Formula; Space group; Theory; Result
tetragonal TaSnScO6; No. 102; r2SCAN meta-GGA; "avg. on-site spring constant k of Sc 236 N/m; avg. on-site spring constant k of Sn 405 N/m; avg. on-site spring constant k of Ta 457 N/m; avg. on-site spring constant k of O 223 N/m"
monoclinic SnSr5Te6; No. 12; r2SCAN+rVV10; "avg. on-site spring constant k of Sr 64 N/m; avg. on-site spring constant k of Sn 37 N/m; avg. on-site spring constant k of Te 64 N/m"
monoclinic BaVP2O8; No. 12; r2SCAN+U; "avg. on-site spring constant k of Ba 81 N/m; avg. on-site spring constant k of V 427 N/m; avg. on-site spring constant k of P 970 N/m; avg. on-site spring constant k of O 340 N/m"
hexagonal Ta6Ba3Si4O26; No. 189; r2SCAN meta-GGA; "avg. on-site spring constant k of Ba 86 N/m; avg. on-site spring constant k of Ta 504 N/m; avg. on-site spring constant k of Si 757 N/m; avg. on-site spring constant k of O 279 N/m"